Simulation summary

[r2SCAN+rVV10] wz-AlN:Sc (33.3 at.% of cations) with Sc in unbroken [0001] columns, Al32Sc16N48 cell at its equilibrium lattice parameters: open-circuit LA velocity along c, vL^D = 9.07 km s⁻¹
[r2SCAN meta-GGA] wurtzite GaN co-doped with Mg (16.7% of cation sites) and Ti (16.7% of cation sites), zero stress, one Ga32Mg8Ti8N48 special quasirandom structure (SQS) (remark: not checked against measurements): open-circuit LA velocity along c, vL^D = 7.65 km s⁻¹
[r2SCAN+rVV10] Sc-doped wurtzite GaN with Sc on 8.33% of cation sites, film orientation (0001), -1% biaxial strain, Ga44Sc4N48 simulation cell, one quasi-random structure (remark: not checked against measurements): open-circuit LA velocity along c, vL^D = 8.02 km s⁻¹
[DFT (PBEsol)] Y-doped wurtzite AlN with Y on 50% of cation sites, zero stress, one Al24Y24N48 special quasirandom structure (SQS): open-circuit LA velocity along c, vL^D = 6.94 km s⁻¹
[DFT (PBEsol)] wurtzite AlN doped with Si (6.25% of cation sites), charge-compensated by cation vacancies (2.08% of cation sites), film orientation (0001), -1% biaxial strain, Al44Si3N48 simulation cell, one quasi-random structure (remark: not checked against measurements): open-circuit LA velocity along c, vL^D = 10.95 km s⁻¹
[DFT (PBEsol)] Y-doped wurtzite AlN with Y on 33.3% of cation sites, film orientation (0001), +3% biaxial strain, Al32Y16N48 simulation cell, one quasi-random structure (remark: not checked against measurements): open-circuit LA velocity along c, vL^D = 7.60 km s⁻¹
[HSE06 hybrid DFT] wurtzite Al0.75Sc0.25N with As on 4.17% of the anion sites, stress-free, one quasi-random Al36Sc12N46As2 cell: open-circuit LA velocity along c, vL^D = 9.33 km s⁻¹
[r2SCAN+rVV10] wurtzite Al0.75Sc0.25N with 8.33% Ti on the cation sublattice and 8.33% C on the anion sublattice, zero stress, one Al32Sc12Ti4C4N44 special quasirandom structure (SQS): open-circuit LA velocity along c, vL^D = 8.91 km s⁻¹
[DFT-LDA] hexagonal wurtzite Al0.75Sc0.25N with 4.17% anion-site P doping, zero stress, one Al36Sc12P2N46 special quasirandom structure (SQS): open-circuit LA velocity along c, vL^D = 9.24 km s⁻¹
[HSE06 hybrid DFT] wurtzite GaN co-doped with Be (8.33% of cation sites) and Si (8.33% of cation sites), zero stress, one Ga40Be4Si4N48 special quasirandom structure (SQS) (remark: not checked against measurements): open-circuit LA velocity along c, vL^D = 8.37 km s⁻¹
[r2SCAN meta-GGA] Y-doped wurtzite GaN with Y on 8.33% of cation sites, film orientation (0001), +3% biaxial strain, Ga44Y4N48 simulation cell, one quasi-random structure (remark: not checked against measurements): open-circuit LA velocity along c, vL^D = 7.31 km s⁻¹
[r2SCAN meta-GGA] wurtzite Al0.75Sc0.25N with La on 8.33% of the cation sites, stress-free, one quasi-random Al32Sc12La4N48 cell: open-circuit LA velocity along c, vL^D = 8.45 km s⁻¹
[DFT-LDA] wurtzite GaN co-doped with Zn (4.17% of cation sites) and Nb (2.08% of cation sites), zero stress, one Ga45Zn2NbN48 special quasirandom structure (SQS) (remark: not checked against measurements): open-circuit LA velocity along c, vL^D = 7.95 km s⁻¹
[r2SCAN meta-GGA] wurtzite AlN co-doped with Zn (8.33% of cation sites) and Si (8.33% of cation sites), film orientation (0001), 0% biaxial strain, Al40Zn4Si4N48 simulation cell, one quasi-random structure (remark: not checked against measurements): open-circuit LA velocity along c, vL^D = 10.66 km s⁻¹
[DFT-LDA] Mg-doped wurtzite ZnO with Mg on 16.7% of cation sites, film orientation (0001), +1% biaxial strain, Zn40Mg8O48 simulation cell, one quasi-random structure (remark: not checked against measurements): open-circuit LA velocity along c, vL^D = 6.51 km s⁻¹
[r2SCAN meta-GGA] Er-doped wurtzite GaN with Er on 8.33% of cation sites, zero stress, one Ga44Er4N48 special quasirandom structure (SQS) (remark: not checked against measurements): open-circuit LA velocity along c, vL^D = 7.29 km s⁻¹
[HSE06 hybrid DFT] wurtzite AlN co-doped with In (12.5% of cation sites) and Gd (12.5% of cation sites), zero stress, one Al36In6Gd6N48 special quasirandom structure (SQS): open-circuit LA velocity along c, vL^D = 8.16 km s⁻¹
[r2SCAN+rVV10] wurtzite AlN co-doped with Zn (4.17% of cation sites) and Hf (4.17% of cation sites), zero stress, one Al44Zn2Hf2N48 special quasirandom structure (SQS): open-circuit LA velocity along c, vL^D = 10.00 km s⁻¹
[r2SCAN meta-GGA] wurtzite AlN co-doped with In (12.5% of cation sites) and Y (12.5% of cation sites), zero stress, one Al36In6Y6N48 special quasirandom structure (SQS): open-circuit LA velocity along c, vL^D = 8.69 km s⁻¹
[DFT-LDA] Na-substituted wurtzite Zn0.67Mg0.33O, 4.17% on cation sites, with 2.08% of O sites vacant to compensate, zero stress, one Zn30Mg16Na2O47 special quasirandom structure (SQS) (remark: not checked against measurements): open-circuit LA velocity along c, vL^D = 6.63 km s⁻¹
[HSE06 hybrid DFT] Gd-doped wurtzite AlN with Gd on 8.33% of cation sites, zero stress, one Al44Gd4N48 special quasirandom structure (SQS): open-circuit LA velocity along c, vL^D = 9.57 km s⁻¹
[DFT-LDA] wurtzite Al0.67Sc0.33N with Ga on 50% of the cation sites, stress-free, one quasi-random Ga24Sc16Al8N48 cell: open-circuit LA velocity along c, vL^D = 7.33 km s⁻¹
[DFT (PBEsol)] wurtzite Al0.67Sc0.33N with 2.08% Zn on the cation sublattice and 2.08% O on the anion sublattice, zero stress, one Al31Sc16ZnN47O special quasirandom structure (SQS): open-circuit LA velocity along c, vL^D = 8.33 km s⁻¹
[DFT-LDA] wurtzite ZnO with Se on 4.17% of the anion sites, stress-free, Zn48O46Se2 cell (remark: not checked against measurements): open-circuit LA velocity along c, vL^D = 6.48 km s⁻¹